Simulation summary

Q: What does DFT-r2SCAN give for Al4ScLuS8 (space group C2/m, No. 12) (using the LuScIn4S8 cell parameters)?
A: The N(E) within ~0.4 eV of E_F is 0.396 states/eV per atom.

Task: estimate the rVV10+U result for ZnCd2CaTe4 (space group R3m, No. 160).
Answer: hole effective mass m_h* harmonically averaged over directions 0.352 m_0

Q: What does DFT-PBEsol give for Sc3PTe2 (space group I4/mmm, No. 139) (using the In3PTe2 cell parameters)?
A: The average nearest-neighbor distance is 2.734 Å and the mean bond length between the Sc site and its 6 nearest neighbours is 2.986 Å.

Q: What does DFT-PBEsol give for TlZr2 (space group I4/mmm, No. 139) (remark: without LO-TO splitting)?
A: The highest optical phonon frequency at Γ is 190 cm-1.